Simulation summary

Task: estimate the r²SCAN+rVV10 result for tetragonal MgZn4O5 (I-4m2).
Answer: B0 148 GPa

Q: What does r2SCAN give for rhombohedral NbW8 (R-3)?
A: The B0 is 302 GPa.

Q: What does PBEsol give for Sc6Bi5Te (C2/m)?
A: The B0 is 66 GPa.

Q: What does r2SCAN give for RbNa3Ag8 (P3m1)?
A: The B0 is 46 GPa.